First-principles data

Within hybrid DFT (HSE06), a thin film exposing the (110) face of RaTe (film thickness ~13 Å) is found to have a conduction band minimum below the vacuum level of 2.1 eV. a RuOsTe$_{4}$(110) slab (space group P2/m) (film 9.6 angstroms in thickness) was studied in DFT (r2SCAN), where its conduction band minimum below the vacuum level equals 4.3 eV. an In$_{5}$Cl$_{3}$I$_{2}$(010) slab (space group C2/m) (film 7.2 angstroms in thickness) was studied in DFT (r2SCAN) (remark: doubtful: the cell's symmetry or starting geometry may have kept it from a lower structure), where its conduction band minimum below the vacuum level equals 3.9 eV. a Pd$_{2}$SeS$_{3}$(100) slab (space group P2$_{1}$) (film 11.5 angstroms in thickness) was studied in MS-PBEl, where its conduction band minimum below the vacuum level equals 4.4 eV. Within DFT (LDA), a nanosheet of PbGe$_{2}$Br$_{6}$ (space group C2/m) (3 monolayers) is found to have a conduction band minimum below the vacuum level of 4.6 eV. Within DFT (r2SCAN), a SrHN(110) slab (space group I4mm) (film 7.9 angstroms in thickness) is found to have a conduction band minimum below the vacuum level of 1.1 eV. Within DFT (r2SCAN), a MgMnF$_{4}$(001) slab (space group C2/c) (film 3.6 angstroms in thickness) is found to have a conduction band minimum below the vacuum level of 2.5 eV. Within hybrid DFT (HSE06), a Zn$_{2}$SiF$_{8}$(100) slab (space group C2/m) (film 8.7 angstroms in thickness) is found to have a conduction band minimum below the vacuum level of 3.5 eV. The (10-10) surface of Ba2MgF6 (space group P-3m1) (19.9 Å film) was studied in hybrid DFT (HSE06), where its conduction band minimum below the vacuum level equals 0.5 eV. The (11-20) surface of CsPbTlCl6 (space group P312) (7.2 Å film) was studied in DFT (r2SCAN), where its conduction band minimum below the vacuum level equals 4.5 eV. Within DFT (PBEsol), a SrO(10$\bar{1}$1) slab (space group P6$_{3}$/mmc) (film 11.9 angstroms in thickness) is found to have a conduction band minimum below the vacuum level of 2.6 eV. Experiment gives SrO (Fm-3m) an electron affinity of 1 eV. Within SCAN+rVV10, the (010) surface of Ag2GeTe3 (space group Cmc21) (11.4 Å film) is found to have a conduction band minimum below the vacuum level of 4.6 eV. The (100) surface of Rb2CdF2Cl2 (space group I4/mmm) (9.1 Å film) was studied in hybrid DFT (HSE06), where its conduction band minimum below the vacuum level equals 1.9 eV. A sheet of GaS (space group C2/m) (2 layers) was studied in rVV10, where its conduction band minimum below the vacuum level equals 4.2 eV. Within hybrid DFT (HSE06), an AgZn$_{2}$BO$_{4}$(100) slab (space group I$\bar{4}$2m) (film 11.8 angstroms in thickness) is found to have a conduction band minimum below the vacuum level of 5.2 eV. a Ge$_{2}$Si$_{3}$(110) slab (space group C2/c) (H-passivated thin film, t = 9.3 Å) was studied in DFT (PBEsol), where its conduction band minimum below the vacuum level equals 3.5 eV. A nanosheet of ZnMoF$_{6}$ (space group C2/m) (1L) was studied in HSE06+SOC, where its conduction band minimum below the vacuum level equals 5.5 eV. Within r2SCAN+SOC, a Cd$_{3}$Zn$_{3}$S$_{4}$Se$_{2}$(100) slab (space group C2) (film 12.1 angstroms in thickness) is found to have a conduction band minimum below the vacuum level of 4.0 eV. Within DFT (r2SCAN), neutral Al$_{Ga}$ in a sheet of GaAlSe$_{3}$ (30 atoms per supercell) (remark: doubtful) is found to have a conduction band minimum below the vacuum level of 4.4 eV. Within r2SCAN+D3(BJ), a H$_{2}$V$_{2}$O$_{5}$(100) slab (space group C2/m) (film 6.0 angstroms in thickness) is found to have a conduction band minimum below the vacuum level of 4.9 eV. A nanosheet of Cu$_{2}$SnCl$_{6}$ was studied in vdW-DF2, where its conduction band minimum below the vacuum level equals 5.6 eV. A nanosheet of Y$_{2}$GeCl$_{2}$ was studied in rev-vdW-DF2, where its conduction band minimum below the vacuum level equals 4.5 eV. The (010) surface of KTlO (space group C2/m) (7.2 Å film) was studied in DFT (PBEsol), where its conduction band minimum below the vacuum level equals 2.3 eV. a GaB$_{3}$N$_{3}$P(11$\bar{2}$0) slab (space group P3m1) (film 5.8 angstroms in thickness) was studied in r2SCAN+rVV10, where its conduction band minimum below the vacuum level equals 3.8 eV.